wurtzite AlN with 12.5% In and 12.5% Gd on the cation sublattice (stress-free, one quasi-random Al36In6Gd6N48 cell, lowest unconstrained path found for polarization reversal in 48 formula units) was studied in HSE06 on r²SCAN+rVV10 geometries (remark: 4f levels left out), where its theoretical band gap (at the transition state) equals 3.56 eV.